Relaxed structures from a DFT study of As on Si's site near the interface of Si4O5N2 on Si(001)

They can include metastable forms and reference structures, such as a clean host or a free molecule. Learned potentials proposed many of the starting structures, and made any amorphous part.

A periodic cell (AsH6N22O54Si153, charge -3), relaxed in r2SCAN:
236
Lattice="11.5491 0 0 0 11.5491 0 -0.5436 -0.5228 28.8671" pbc="T T T"
O 10.701 4.503 0.143
O 10.914 7.377 0.196
O 0.392 11.377 0.292
O 3.298 11.358 0.297
Si 10.3 11.47 0.528
Si 2.108 3.583 0.568
O 5.149 6.058 0.599
Si 4.572 7.569 0.646
Si 4.941 11.293 0.613
Si 9.319 3.945 0.746
Si 5.181 3.332 0.824
Si 9.468 7.489 1.034
Si 2.263 7.618 0.991
Si 1.843 11.392 1.112
O 5.535 8.113 1.841
Si 9.541 1.824 1.85
Si 1.724 5.548 1.969
Si 9.534 9.627 1.974
Si 5.47 1.497 2.123
Si 5.428 5.273 2.06
Si 1.811 1.878 2.202
Si 5.518 9.707 2.285
Si 9.263 5.613 2.35
Si 1.806 9.454 2.359
Si 7.558 1.756 3.269
Si 11.344 1.88 3.418
Si 11.358 5.608 3.428
Si 7.594 9.695 3.398
Si 3.573 5.59 3.481
Si 7.288 5.685 3.499
Si 11.33 9.487 3.513
Si 3.667 1.763 3.606
Si 3.667 9.599 3.73
Si 7.453 3.686 4.75
Si 11.353 -0.075 4.792
Si 7.553 -0.026 4.829
Si 11.334 7.533 4.824
Si 7.445 7.678 4.758
Si 3.664 3.72 4.903
Si 11.354 3.739 4.852
Si 3.661 7.542 4.867
Si 3.617 -0.064 5.037
Si 9.382 7.562 6.146
Si 5.625 -0.095 6.224
Si 9.458 -0.083 6.192
Si 1.717 3.71 6.232
Si 5.603 3.703 6.221
Si 9.387 3.728 6.157
Si 1.71 7.567 6.195
Si 5.585 7.599 6.21
Si 1.654 -0.094 6.259
Si 9.402 5.653 7.535
Si 1.694 9.499 7.546
Si 9.423 9.506 7.511
Si 1.702 1.808 7.608
Si 5.591 1.795 7.592
Si 9.432 1.819 7.56
Si 1.722 5.651 7.572
Si 5.614 5.653 7.552
Si 5.576 9.52 7.566
Si 3.651 1.769 8.926
Si 7.512 1.776 8.931
Si 7.511 5.649 8.939
Si 11.335 5.646 8.924
Si 3.671 5.652 8.922
Si 3.622 9.516 8.897
Si 7.514 9.511 8.905
Si 11.336 9.506 8.908
Si 11.339 1.796 8.952
Si 3.637 -0.148 10.3
Si 7.504 -0.144 10.316
Si 11.353 -0.139 10.314
Si -0.186 3.711 10.294
Si 3.665 3.693 10.263
Si 7.504 3.697 10.265
Si -0.19 7.601 10.271
Si 3.642 7.605 10.269
Si 7.515 7.599 10.274
Si 1.755 3.661 11.634
Si 5.585 3.693 11.616
Si 9.419 3.65 11.607
Si 9.446 7.619 11.618
Si 5.573 7.666 11.606
Si 1.74 -0.161 11.69
Si 5.551 -0.154 11.661
Si 9.436 -0.146 11.68
Si 1.73 7.566 11.65
Si 9.468 5.622 12.828
Si 5.533 5.696 12.838
Si 5.554 1.767 13.005
Si 1.742 5.593 12.955
Si 1.737 1.761 13.063
Si 9.427 1.766 13.051
Si 1.789 9.466 13.069
Si 5.606 9.528 13.108
Si 9.432 9.5 13.073
Si 7.507 5.77 14.043
Si -0.227 5.434 14.24
Si 3.689 5.671 14.3
Si -0.2 1.707 14.438
Si 7.467 1.725 14.382
Si 3.676 1.812 14.429
Si -0.164 9.415 14.396
Si 3.697 9.454 14.52
Si 7.545 9.617 14.524
Si 7.318 3.856 15.29
Si -0.137 7.355 15.519
Si 7.517 7.537 15.594
Si 3.611 3.801 15.737
Si -0.202 -0.24 15.803
Si 3.738 -0.104 15.802
Si -0.27 3.611 15.827
Si 3.729 7.468 15.864
Si 7.622 -0.026 16.05
Si 9.063 3.842 16.744
Si 5.617 4.442 16.797
Si 9.478 7.068 16.762
Si 1.683 6.842 16.888
Si 5.773 6.784 16.946
Si 1.744 0.191 16.99
H 1.709 1.687 17.024
Si 1.697 4.361 17.04
Si 5.582 -0.057 17.295
N 9.279 5.411 17.414
Si 9.674 -0.057 17.474
O 8.304 2.747 17.794
O 1.382 7.794 18.205
O 5.374 10.098 18.211
N 5.647 1.325 18.429
O 6.031 3.94 18.35
N 9.773 7.614 18.406
O 1.98 3.697 18.535
O 6.274 6.968 18.513
O 9.467 10.213 18.462
O 10.23 1.067 18.572
Si 6.893 2.587 18.602
Si 9.698 5.99 18.941
Si 1.845 -0.072 19.308
Si 9.391 8.912 19.41
O 11.123 5.424 19.469
Si 4.432 9.918 19.544
N 3.555 -0.131 19.608
Si 1.817 8.339 19.647
O 3.429 8.635 19.557
Si 4.533 1.295 19.783
N 1.047 1.464 19.937
Si 7.136 7.049 19.883
Si 1.915 3.02 20.009
N 7.804 8.651 20.015
N 1.18 9.957 19.95
Si 10.874 1.274 20.062
O 7.378 2.315 20.114
N 8.484 5.916 20.122
N 3.479 2.505 20.556
O 1.36 7.083 20.663
O 10.388 8.987 20.742
O 7.558 -0.307 20.797
Si 0.444 5.683 20.822
O 5.416 9.688 20.811
O 10.119 2.452 20.884
H 6.148 6.824 20.94
O 10.679 -0.048 20.977
O 1.317 4.27 20.959
Si 7.022 9.735 21.063
Si -0.045 10.121 21.142
Si 7.03 1.173 21.232
N 5.351 1.125 21.34
Si 9.018 5.641 21.729
N 10.749 5.863 22.035
H 2.872 0.518 22.077
Si 3.864 1.596 22.062
O 8.609 4.148 22.195
Si 9.232 2.659 22.254
O 7.965 1.648 22.458
O 8.112 6.703 22.55
O 7.334 9.278 22.6
O 0.741 10.134 22.567
Si 7.26 7.826 23.325
O 5.673 7.437 23.375
O 10.157 2.467 23.531
O 3.952 2.03 23.63
Si 10.966 6.143 23.734
H 0.908 4.44 23.942
Si 1.08 10.783 24.05
O 10.826 7.724 24.107
O -0.019 0.374 24.206
N 0.849 5.392 24.296
O 3.272 8.104 24.336
O 2.539 -0.088 24.372
H 7.113 4.379 24.392
O 9.63 5.527 24.445
Si 4.753 7.544 24.704
Si 10.73 1.643 24.812
Si 3.611 1.024 24.91
N 7.873 7.778 24.922
N 0.918 9.458 25.114
N 7.124 4.992 25.195
Si 8.411 6.108 25.343
O 4.965 0.26 25.38
O 4.636 6.076 25.413
Si 10.943 8.746 25.377
Si 2.22 8.459 25.544
O 9.829 9.909 25.48
O 9.472 0.963 25.648
O 0.129 2.634 25.604
N 5.43 8.676 25.813
Si 1.324 5.479 25.966
Si 7.12 8.896 26.026
N 7.345 10.626 26.009
O 3.129 1.932 26.148
Si 5.758 5.181 26.206
O 1.807 7.022 26.154
Si 8.994 -0.464 26.254
O 2.52 4.466 26.366
Si 5.97 -0.043 26.643
O 2.979 9.33 26.665
N 5.136 3.71 26.827
O 10.931 7.921 26.758
Si 3.429 3.294 27.012
N 0.003 5.241 27.033
N 8.905 6.188 26.962
Si 4.491 9.124 27.171
O 6.492 1.342 27.298
As 10.802 3.478 27.251
O 6.332 6.077 27.444
Si 10.5 6.513 27.475
O 7.501 8.432 27.54
O 9.222 -0.486 27.862
N 5.112 10.577 27.864
Si 6.152 2.805 27.963
Si 7.665 6.848 27.963
O 0.649 2.757 28.121
O 4.435 7.908 28.216
O 7.586 3.424 28.437
H 1.22 7.363 28.498
N 3.168 3.014 28.716

A periodic cell (AsH6N22O54Si153, charge -1), relaxed in r2SCAN:
236
Lattice="11.5491 0 0 0 11.5491 0 -0.5436 -0.5228 28.8671" pbc="T T T"
O 10.904 7.354 0.213
O 0.371 11.328 0.319
O 3.287 11.319 0.328
Si 10.269 11.378 0.48
Si 2.23 3.55 0.622
Si 9.298 3.837 0.633
O 5.157 6.043 0.597
Si 4.55 7.545 0.644
Si 4.934 11.258 0.611
Si 5.252 3.311 0.818
Si 9.457 7.454 1.002
Si 2.242 7.596 0.967
Si 1.83 11.339 1.128
Si 9.512 1.751 1.827
O 5.519 8.083 1.846
Si 5.471 5.258 2.041
Si 1.762 5.527 1.957
Si 9.523 9.572 1.973
Si 5.475 1.469 2.123
Si 1.828 1.828 2.225
Si 9.346 5.534 2.245
Si 5.513 9.674 2.284
Si 1.807 9.405 2.376
Si 7.556 1.699 3.281
Si 11.334 1.844 3.399
Si 7.37 5.615 3.438
Si 11.393 5.552 3.404
Si 7.592 9.656 3.398
Si 3.613 5.56 3.472
Si 11.324 9.451 3.508
Si 3.685 1.723 3.622
Si 3.67 9.567 3.74
Si 7.479 3.645 4.734
Si 7.482 7.617 4.717
Si 7.558 -0.075 4.838
Si 11.364 3.697 4.841
Si 11.345 7.489 4.8
Si 11.352 11.441 4.78
Si 3.681 3.692 4.898
Si 3.683 7.505 4.86
Si 3.629 11.45 5.049
Si 9.4 7.53 6.134
Si 9.467 -0.111 6.193
Si 1.73 3.679 6.224
Si 5.623 3.67 6.21
Si 9.404 3.697 6.155
Si 1.723 7.531 6.178
Si 5.619 7.553 6.184
Si 5.636 11.421 6.234
Si 1.655 11.434 6.252
Si 9.409 5.625 7.536
Si 1.7 9.471 7.531
Si 9.438 9.474 7.51
Si 1.713 1.781 7.609
Si 5.61 1.768 7.595
Si 9.446 1.791 7.567
Si 1.733 5.624 7.569
Si 5.635 5.622 7.55
Si 5.6 9.475 7.557
Si 3.667 1.752 8.923
Si 7.526 1.759 8.94
Si 3.685 5.629 8.913
Si 7.524 5.627 8.945
Si 11.345 5.629 8.922
Si 3.635 9.492 8.875
Si 7.529 9.485 8.907
Si 11.351 9.483 8.904
Si 11.356 1.779 8.957
Si -0.179 -0.163 10.311
Si 3.652 -0.17 10.286
Si 7.517 -0.162 10.317
Si -0.181 3.695 10.294
Si 3.676 3.676 10.262
Si 7.516 3.68 10.275
Si -0.179 7.584 10.271
Si 3.651 7.591 10.255
Si 7.526 7.579 10.279
Si 9.431 3.643 11.618
Si 1.765 3.658 11.638
Si 5.592 3.684 11.628
Si 9.458 7.604 11.628
Si 5.577 7.657 11.608
Si 1.758 -0.173 11.69
Si 5.561 -0.162 11.663
Si 9.45 -0.157 11.681
Si 1.741 7.556 11.657
Si 9.478 5.612 12.844
Si 5.535 5.694 12.849
Si 5.562 1.758 13.018
Si 1.753 5.585 12.967
Si 1.744 1.754 13.062
Si 9.441 1.759 13.056
Si 1.801 9.459 13.082
Si 5.613 9.52 13.112
Si 9.446 9.492 13.075
Si 7.513 5.774 14.044
Si -0.216 5.435 14.252
Si 3.695 5.672 14.313
Si -0.186 1.705 14.443
Si 7.479 1.725 14.385
Si 3.674 1.809 14.439
Si -0.154 9.415 14.402
Si 3.712 9.455 14.531
Si 7.555 9.621 14.518
Si 7.333 3.86 15.292
Si -0.124 7.359 15.532
Si 7.534 7.544 15.596
Si 3.614 3.805 15.75
Si -0.183 -0.241 15.813
Si 3.738 -0.104 15.82
Si -0.262 3.609 15.839
Si 3.74 7.469 15.881
Si 7.623 -0.016 16.06
Si 9.072 3.858 16.757
Si 5.626 4.443 16.805
Si 9.492 7.077 16.785
Si 1.688 6.873 16.932
Si 1.75 0.174 17.027
H 1.73 1.672 17.028
Si 5.79 6.795 16.962
Si 1.706 4.366 17.071
Si 5.583 -0.047 17.318
N 9.301 5.423 17.425
Si 9.683 -0.044 17.482
O 8.305 2.752 17.777
O 1.379 7.836 18.232
O 5.369 10.103 18.212
O 6.045 3.947 18.35
N 5.652 1.339 18.432
N 9.781 7.633 18.415
O 10.249 1.112 18.534
O 6.306 6.961 18.514
O 9.467 10.229 18.461
Si 6.904 2.591 18.61
O 1.99 3.698 18.55
Si 9.718 6.006 18.963
Si 1.851 -0.06 19.363
Si 9.387 8.931 19.427
O 11.152 5.451 19.474
N 3.567 -0.113 19.615
O 3.425 8.658 19.562
Si 4.437 9.931 19.561
Si 1.816 8.365 19.692
Si 4.544 1.313 19.802
Si 7.153 7.049 19.905
Si 10.874 1.315 20.042
N 1.051 1.48 19.951
Si 1.929 3.034 20.037
N 7.801 8.66 20.02
N 1.189 9.982 20.036
O 7.411 2.308 20.108
N 8.509 5.927 20.139
N 3.491 2.517 20.573
O 1.372 7.098 20.685
O 7.565 -0.308 20.806
Si 0.454 5.7 20.848
O 10.38 9.016 20.757
O 5.421 9.701 20.82
O 10.612 -0.017 20.909
O 10.149 2.497 20.887
H 6.145 6.815 20.938
O 1.337 4.288 20.974
Si 7.027 9.737 21.087
Si 7.056 1.177 21.24
Si -0.091 10.181 21.177
N 5.375 1.152 21.348
Si 9.042 5.661 21.76
H 2.914 0.514 22.088
Si 3.888 1.608 22.086
N 10.773 5.868 22.061
O 8.615 4.162 22.2
Si 9.251 2.688 22.254
O 8.005 1.653 22.455
O 8.11 6.725 22.539
O 7.339 9.281 22.617
O 0.58 10.343 22.644
Si 7.248 7.822 23.341
O 5.659 7.449 23.352
O 3.958 2.05 23.648
O 10.172 2.479 23.552
H 1.307 4.695 23.796
Si 10.996 6.114 23.786
Si 1.005 10.876 24.149
O 10.82 7.693 24.165
N 0.891 5.431 24.349
O 3.259 8.151 24.282
O 2.494 -0.033 24.366
H 7.124 4.36 24.367
O 9.622 5.499 24.422
O 0.004 0.524 24.542
Si 4.71 7.521 24.667
Si 3.579 1.049 24.926
Si 10.45 1.638 24.897
N 7.84 7.736 24.938
N 0.882 9.49 25.119
N 7.139 4.944 25.191
O 4.635 6.03 25.335
O 4.912 0.263 25.409
Si 8.424 6.067 25.355
Si 10.914 8.752 25.401
O 9.787 9.921 25.365
O 9.159 0.885 25.544
Si 2.221 8.514 25.511
N 5.374 8.608 25.825
O 10.958 2.692 26.02
Si 7.051 8.811 26.046
N 7.253 10.534 26.008
O 3.058 1.961 26.148
Si 1.324 5.558 26.057
Si 5.749 5.154 26.159
O 1.926 7.095 26.173
Si 8.884 10.975 26.204
O 2.556 4.518 26.393
Si 5.929 -0.086 26.644
O 2.971 9.434 26.611
N 5.131 3.675 26.79
O 10.824 8.056 26.837
Si 3.418 3.321 27.009
N 8.906 6.183 26.968
N 0.084 5.404 27.086
Si 4.442 9.111 27.158
O 6.496 1.289 27.292
O 6.301 6.043 27.417
Si 10.539 6.528 27.458
O 7.435 8.39 27.572
As 10.83 2.186 27.721
O 9.206 10.937 27.807
Si 6.133 2.765 27.9
Si 7.645 6.8 27.939
N 5.093 10.547 27.879
O 0.894 2.677 28.108
O 4.351 7.918 28.229
O 7.541 3.412 28.393
H 1.205 7.388 28.487
O 10.097 3.547 28.603
N 3.246 3.017 28.742

A periodic cell (AsH6N22O54Si153, charge -1), relaxed in r2SCAN:
236
Lattice="11.5491 0 0 0 11.5491 0 -0.5436 -0.5228 28.8671" pbc="T T T"
O 10.903 7.379 0.187
O 0.405 11.286 0.342
O 3.311 11.315 0.343
Si 10.328 11.441 0.512
Si 2.074 3.311 0.575
Si 9.355 3.865 0.588
O 5.164 6.023 0.598
Si 4.948 11.261 0.642
Si 4.565 7.527 0.663
Si 5.125 3.288 0.82
Si 2.26 7.518 1.028
Si 9.458 7.479 1.034
Si 1.855 11.343 1.15
Si 9.609 1.808 1.819
Si 1.753 5.405 1.942
O 5.546 8.068 1.851
Si 5.436 5.223 2.046
Si 9.544 9.607 1.985
Si 5.489 1.47 2.142
Si 9.359 5.532 2.248
Si 1.898 1.774 2.332
Si 5.53 9.659 2.299
Si 1.824 9.385 2.364
Si 7.605 1.719 3.251
Si 11.385 1.838 3.437
Si 7.364 5.598 3.423
Si 11.411 5.553 3.411
Si 7.61 9.647 3.407
Si 3.586 5.524 3.475
Si 11.349 9.444 3.517
Si 3.742 1.666 3.7
Si 3.68 9.534 3.747
Si 7.5 3.64 4.735
Si 7.486 7.599 4.715
Si 7.584 -0.066 4.824
Si 11.353 7.482 4.809
Si 11.369 11.431 4.796
Si 3.705 3.669 4.916
Si 11.379 3.701 4.857
Si 3.687 7.472 4.863
Si 3.67 11.393 5.096
Si 9.405 7.519 6.135
Si 1.748 3.673 6.234
Si 5.646 3.663 6.218
Si 9.419 3.691 6.163
Si 1.732 7.522 6.186
Si 5.627 7.536 6.187
Si 9.48 11.425 6.198
Si 1.675 11.418 6.264
Si 5.68 11.394 6.252
Si 9.42 5.619 7.542
Si 1.71 9.459 7.541
Si 9.441 9.462 7.514
Si 1.726 1.772 7.613
Si 5.627 1.755 7.596
Si 9.456 1.781 7.569
Si 1.747 5.617 7.578
Si 5.653 5.613 7.559
Si 5.627 9.451 7.571
Si 3.68 1.745 8.922
Si 7.538 1.748 8.944
Si 3.7 5.624 8.918
Si 11.356 5.622 8.925
Si 3.65 9.484 8.876
Si 7.544 9.466 8.924
Si 11.357 9.472 8.906
Si 11.366 1.77 8.957
Si 7.538 5.621 8.954
Si -0.174 -0.171 10.311
Si 3.66 -0.176 10.285
Si 7.525 -0.172 10.319
Si -0.173 3.687 10.293
Si 3.686 3.669 10.261
Si 7.525 3.671 10.276
Si -0.172 7.576 10.275
Si 3.663 7.587 10.258
Si 7.539 7.566 10.294
Si 9.439 3.637 11.617
Si 1.772 3.652 11.635
Si 5.601 3.678 11.627
Si 9.47 7.597 11.637
Si 5.586 7.652 11.614
Si 1.764 -0.177 11.687
Si 5.567 -0.167 11.662
Si 9.457 -0.163 11.682
Si 1.749 7.553 11.657
Si 9.483 5.604 12.845
Si 5.54 5.687 12.848
Si 5.566 1.753 13.014
Si 1.757 5.58 12.963
Si 1.746 1.75 13.058
Si 9.444 1.754 13.054
Si 1.803 9.458 13.081
Si 5.618 9.518 13.112
Si 9.451 9.489 13.078
Si 7.518 5.77 14.042
Si -0.213 5.431 14.249
Si 3.697 5.666 14.308
Si -0.185 1.706 14.439
Si 7.482 1.721 14.381
Si 3.676 1.81 14.432
Si -0.152 9.418 14.404
Si 3.714 9.456 14.526
Si 7.559 9.622 14.517
Si 7.33 3.855 15.286
Si -0.128 7.357 15.525
Si 7.531 7.545 15.59
Si 3.613 3.802 15.748
Si -0.186 -0.235 15.814
Si 3.738 -0.101 15.812
Si -0.264 3.608 15.835
Si 3.736 7.469 15.868
Si 7.625 -0.015 16.059
Si 9.068 3.855 16.749
Si 5.624 4.445 16.798
Si 9.486 7.076 16.776
Si 5.779 6.798 16.946
Si 1.686 6.868 16.915
Si 1.75 0.189 17.015
H 1.734 1.687 17.022
Si 1.702 4.367 17.062
Si 5.582 -0.038 17.306
N 9.28 5.422 17.418
Si 9.682 -0.038 17.487
O 8.306 2.753 17.779
O 1.373 7.83 18.217
O 5.361 10.112 18.202
O 6.045 3.957 18.347
N 5.652 1.347 18.426
N 9.767 7.628 18.415
O 6.276 6.98 18.506
O 9.475 10.228 18.46
O 10.235 1.107 18.559
Si 6.903 2.6 18.607
O 1.974 3.716 18.553
Si 9.686 6.003 18.954
Si 1.841 -0.048 19.344
Si 9.384 8.931 19.421
O 11.117 5.438 19.468
Si 4.423 9.942 19.543
N 3.557 -0.101 19.605
O 3.416 8.665 19.553
Si 1.806 8.37 19.67
Si 4.538 1.323 19.787
Si 7.125 7.069 19.889
N 1.043 1.488 19.952
Si 1.916 3.043 20.033
N 7.794 8.671 20.011
N 1.177 9.987 20.006
Si 10.867 1.314 20.062
O 7.404 2.33 20.111
N 8.467 5.929 20.129
N 3.483 2.531 20.563
O 1.349 7.105 20.669
O 7.561 -0.289 20.793
Si 0.429 5.709 20.826
O 10.376 9.015 20.755
O 5.408 9.715 20.803
O 10.627 -0.017 20.943
O 10.144 2.491 20.917
H 6.122 6.849 20.931
O 1.311 4.298 20.976
Si 7.012 9.759 21.061
Si 7.049 1.194 21.236
Si -0.082 10.171 21.166
N 5.367 1.159 21.335
Si 8.994 5.666 21.743
N 10.729 5.905 22.031
H 2.895 0.534 22.073
Si 3.881 1.617 22.068
O 8.617 4.168 22.221
Si 9.251 2.685 22.287
O 7.992 1.66 22.463
O 8.067 6.726 22.548
O 7.302 9.3 22.597
O 0.629 10.283 22.623
Si 7.207 7.851 23.321
O 5.622 7.458 23.377
O 3.967 2.055 23.63
O 10.164 2.49 23.589
H 1.173 4.663 23.713
Si 10.942 6.181 23.729
O 10.807 7.753 24.136
Si 1.063 10.86 24.109
O 2.555 -0.073 24.343
N 0.821 5.421 24.282
O 0.062 0.517 24.44
H 7.102 4.389 24.413
O 9.585 5.587 24.427
O 3.215 8.099 24.351
Si 4.699 7.544 24.709
Si 3.598 1.052 24.907
Si 10.606 1.667 24.923
N 7.818 7.814 24.918
N 0.896 9.504 25.12
N 7.092 5.02 25.202
Si 8.356 6.166 25.329
O 4.929 0.286 25.416
O 4.59 6.071 25.412
Si 10.913 8.818 25.367
O 9.787 9.971 25.399
O 9.316 0.975 25.646
Si 2.176 8.478 25.562
N 5.369 8.668 25.827
O -0.22 2.715 25.924
Si 1.27 5.504 25.955
Si 7.05 8.899 26.042
N 7.289 10.617 26.029
O 3.042 1.978 26.096
Si 5.715 5.181 26.209
O 1.738 7.048 26.18
Si 8.93 11.069 26.256
O 2.429 4.482 26.42
Si 5.927 -0.048 26.671
As 10.182 3.888 26.729
O 2.934 9.335 26.691
N 5.08 3.709 26.822
O 10.882 8.079 26.8
N -0.156 5.334 26.89
N 8.865 6.286 26.949
Si 3.365 3.296 27.02
Si 4.443 9.114 27.196
O 6.462 1.333 27.321
O 6.296 6.071 27.45
Si 10.46 6.653 27.448
O 7.421 8.447 27.565
O 9.241 11.011 27.847
N 5.088 10.559 27.886
Si 6.076 2.792 27.962
Si 7.607 6.869 27.978
O 4.391 7.896 28.241
O 7.496 3.425 28.448
O 0.504 2.162 28.466
O 10.074 3.734 28.519
H 1.226 7.264 28.528
N 3.13 2.966 28.707

A periodic cell (AsH6N22O54Si153, charge -1), relaxed in r2SCAN:
236
Lattice="11.5491 0 0 0 11.5491 0 -0.5436 -0.5228 28.8671" pbc="T T T"
O 0.803 2.488 -0.001
O 10.896 7.33 0.142
O 0.426 11.208 0.346
O 3.316 11.285 0.358
Si 9.371 3.861 0.498
Si 10.349 11.408 0.5
O 5.116 6.007 0.554
Si 4.538 7.521 0.628
Si 2.043 3.255 0.71
Si 4.957 11.246 0.652
Si 5.048 3.256 0.787
Si 2.242 7.486 1.022
Si 9.465 7.455 0.997
Si 1.863 11.275 1.169
Si 9.654 1.806 1.768
O 5.561 8.05 1.787
Si 5.412 5.2 1.996
Si 1.742 5.38 1.97
Si 9.556 9.578 1.966
Si 5.494 1.465 2.132
Si 9.377 5.502 2.198
Si 5.545 9.626 2.283
Si 1.92 1.682 2.399
Si 1.831 9.329 2.391
Si 7.631 1.713 3.213
Si 11.382 1.814 3.442
Si 11.392 5.529 3.418
Si 7.368 5.562 3.368
Si 7.622 9.617 3.391
Si 3.6 5.5 3.472
Si 11.344 9.423 3.518
Si 3.782 1.632 3.729
Si 3.704 9.498 3.746
Si 7.506 3.624 4.712
Si 7.492 7.561 4.686
Si 7.593 -0.081 4.794
Si 11.352 7.463 4.81
Si 11.367 11.408 4.8
Si 3.715 3.649 4.92
Si 11.381 3.678 4.861
Si 3.694 7.444 4.867
Si 3.69 11.352 5.106
Si 9.401 7.496 6.128
Si 5.662 3.649 6.212
Si 1.754 3.659 6.234
Si 9.416 3.676 6.157
Si 1.734 7.504 6.184
Si 5.642 7.508 6.177
Si 5.703 11.373 6.25
Si 9.475 11.409 6.192
Si 1.683 11.401 6.258
Si 9.422 5.602 7.541
Si 1.715 9.443 7.538
Si 9.439 9.444 7.506
Si 5.636 1.739 7.59
Si 1.733 1.756 7.608
Si 9.455 1.766 7.564
Si 1.752 5.603 7.579
Si 5.664 5.595 7.559
Si 5.641 9.429 7.564
Si 3.688 1.735 8.917
Si 7.543 1.738 8.945
Si 3.707 5.614 8.915
Si 11.36 5.611 8.924
Si 3.66 9.473 8.868
Si 7.551 9.451 8.926
Si 11.358 9.461 8.899
Si 11.369 1.759 8.95
Si 7.544 5.609 8.959
Si -0.172 -0.18 10.306
Si 3.667 -0.186 10.28
Si 7.529 -0.182 10.32
Si -0.17 3.676 10.29
Si 3.692 3.66 10.259
Si 7.529 3.661 10.28
Si -0.169 7.568 10.273
Si 3.67 7.579 10.256
Si 7.545 7.556 10.299
Si 1.776 3.648 11.632
Si 9.445 3.631 11.619
Si 5.603 3.674 11.63
Si 5.589 7.649 11.616
Si 9.476 7.593 11.641
Si 1.768 -0.181 11.682
Si 5.57 -0.171 11.663
Si 9.462 -0.167 11.682
Si 1.754 7.551 11.655
Si 9.489 5.6 12.847
Si 5.541 5.685 12.85
Si 5.568 1.75 13.018
Si 1.761 5.578 12.961
Si 1.75 1.748 13.057
Si 9.448 1.751 13.057
Si 1.806 9.457 13.081
Si 5.62 9.518 13.115
Si 9.456 9.489 13.081
Si 7.521 5.772 14.04
Si -0.206 5.435 14.252
Si 3.697 5.668 14.31
Si -0.179 1.709 14.442
Si 7.485 1.724 14.384
Si 3.676 1.811 14.436
Si -0.148 9.424 14.409
Si 3.716 9.46 14.53
Si 7.562 9.627 14.519
Si 7.333 3.86 15.287
Si -0.123 7.363 15.529
Si 7.534 7.548 15.587
Si -0.181 -0.227 15.821
Si 3.738 -0.097 15.82
Si -0.26 3.615 15.839
Si 3.613 3.807 15.752
Si 3.735 7.473 15.871
Si 7.627 -0.008 16.065
Si 9.07 3.867 16.75
Si 5.626 4.451 16.799
Si 9.488 7.087 16.777
Si 5.782 6.805 16.945
Si 1.687 6.883 16.93
Si 1.751 0.191 17.03
H 1.739 1.69 17.032
Si 1.703 4.377 17.071
Si 5.583 -0.029 17.315
N 9.284 5.434 17.418
Si 9.686 -0.016 17.494
O 8.304 2.765 17.776
O 1.376 7.856 18.224
O 5.358 10.124 18.212
O 6.046 3.967 18.349
N 5.652 1.359 18.43
N 9.767 7.644 18.413
O 6.28 6.992 18.502
O 9.483 10.248 18.465
O 10.235 1.143 18.555
Si 6.905 2.612 18.61
O 1.976 3.722 18.559
Si 9.688 6.018 18.956
Si 1.839 -0.034 19.366
Si 9.384 8.947 19.422
O 11.12 5.454 19.466
N 3.557 -0.084 19.616
O 3.412 8.684 19.568
Si 4.423 9.958 19.557
Si 1.802 8.39 19.685
Si 4.54 1.339 19.794
Si 7.126 7.084 19.888
N 1.039 1.504 19.967
Si 1.916 3.057 20.043
N 7.792 8.688 20.008
N 1.176 10.005 20.038
Si 10.859 1.342 20.066
O 7.415 2.342 20.11
N 8.469 5.946 20.127
N 3.484 2.546 20.571
O 1.347 7.12 20.675
O 7.562 -0.273 20.792
Si 0.426 5.725 20.83
O 10.371 9.031 20.76
O 5.411 9.733 20.814
O 10.589 -0.002 20.909
H 6.119 6.864 20.926
O 10.157 2.512 20.951
O 1.313 4.316 20.98
Si 7.018 9.775 21.065
Si 7.059 1.211 21.24
Si -0.106 10.204 21.175
N 5.376 1.184 21.339
Si 8.993 5.683 21.745
N 10.726 5.919 22.029
H 2.917 0.544 22.087
Si 3.891 1.637 22.076
O 8.6 4.187 22.215
Si 9.249 2.713 22.314
O 7.999 1.675 22.469
O 8.065 6.746 22.541
O 7.322 9.321 22.599
O 0.562 10.392 22.643
Si 7.216 7.871 23.324
O 5.626 7.497 23.36
O 3.973 2.083 23.637
O 10.129 2.553 23.644
H 1.276 4.823 23.677
Si 10.943 6.22 23.726
O 10.781 7.8 24.105
Si 0.989 10.955 24.136
N 0.888 5.567 24.242
O 2.495 0.002 24.344
O 3.233 8.199 24.306
H 7.048 4.416 24.364
O 9.603 5.591 24.421
O 0.008 0.608 24.537
Si 4.694 7.585 24.684
Si 3.563 1.095 24.912
N 7.815 7.811 24.921
Si 10.518 1.753 25.006
N 0.86 9.569 25.113
N 7.076 5.01 25.182
Si 8.362 6.139 25.319
O 4.58 6.098 25.365
Si 10.883 8.846 25.352
O 9.765 10.013 25.369
O 4.875 0.318 25.455
Si 2.198 8.612 25.514
O 9.236 1.013 25.68
N 5.366 8.676 25.83
Si 1.333 5.675 25.914
O -0.372 2.802 26.015
Si 7.047 8.895 26.046
N 7.267 10.623 26.038
O 2.975 2.045 26.074
Si 5.696 5.206 26.18
O 1.835 7.19 26.179
Si 8.905 -0.466 26.254
O 2.451 4.575 26.377
O 2.962 9.495 26.621
Si 5.913 -0.033 26.677
N 5.045 3.74 26.823
N -0.05 5.455 26.846
O 10.816 8.089 26.769
N 8.836 6.253 26.931
Si 3.333 3.355 27.002
Si 4.429 9.15 27.178
O 6.449 1.355 27.312
O 6.261 6.094 27.428
Si 10.433 6.62 27.387
As -0.015 3.627 27.57
O 7.415 8.445 27.57
O 9.263 10.994 27.837
N 5.101 10.565 27.904
Si 6.029 2.802 27.956
Si 7.601 6.856 27.951
O 9.898 3.745 28.216
O 4.285 7.921 28.207
O 7.411 3.44 28.522
H 1.198 7.268 28.538
N 3.023 2.919 28.677
